Calculated properties

compound & symmetry & functional & result \\
\hline
tetragonal As2 Sc1 Zr1 & P4/mmm & r²SCAN & mean interband ε2 from 800 to 2500 nm 8.0 \\
monoclinic Au8 Cu2 Ni1 & C2/m & r²SCAN & mean Bader basin volume (Ni) 11.5 Å³; mean Bader basin volume (Cu) 11.2 Å³; mean Bader basin volume (Au) 17.6 Å³ \\
triclinic C$_{24}$H$_{22}$O$_{12}$P$_{4}$Rb$_{2}$ & P$\bar{1}$ & r2SCAN+rVV10 & electron density of states mass 7.8 m_e; effective density of conduction states at 300 K 5.5e+20 per cm³; distance to the next conduction band 0.09 eV; hole mass 14 m_e; hole density of states mass 8.7 m_e; effective density of valence states at 300 K 6.5e+20 per cm³ \\
double perovskite Eu$_{2}$MgIrO$_{6}$ & - & r²SCAN & elastic constant (C11) 244 GPa; elastic constant (C12) 133 GPa; elastic constant (C13) 116 GPa; elastic constant (C22) 223 GPa; elastic constant (C23) 111 GPa; elastic constant (C33) 280 GPa \\
orthorhombic Al1 B4 Zr3 & Pmmm & r²SCAN & bulk modulus 184 GPa \\
La2FeCo3Si4 & P-4m2 & r²SCAN & field gradient Vzz (La) -7.36 ×10²¹ V/m²; field gradient's asymmetry (La) 0.07; quadrupole coupling size (La) 36.7 MHz; highest NQR line (La) 7.85 MHz; field gradient Vzz (Fe) -2.18 ×10²¹ V/m²; field gradient's asymmetry (Fe) 0.27 \\
tetragonal Gd1 K1 Te4 & P4/nbm & r2SCAN+rVV10 & distance to the next valence band of its spin 0.62 eV \\
orthorhombic K1 O4 Pt2 Rb1 & Amm2 & r²SCAN & energy above hull 33 meV/atom; cohesive energy 4.09 eV/atom; density 5.80 g/cm³; formation energy with spin-orbit coupling -1.057 eV/atom \\